According to r²SCAN, ordered RbTa0.5Nb0.5O3 (P4/mmm, No. 123) has a bulk modulus K of 198 GPa.
At the PBEsol level, wurtzite AlP shows a bulk modulus K of 87 GPa. In experiments on AlP (F-43m), the bulk modulus is 95 GPa.
At the PBE+D3(BJ) level, AlBNSb (P-6m2, No. 187) shows a bulk modulus K of 73 GPa.
According to PET-MAD-S 1.6 (machine-learned potential), Hf4S5TeSe2 (Cm) has a bulk modulus K of 45 GPa.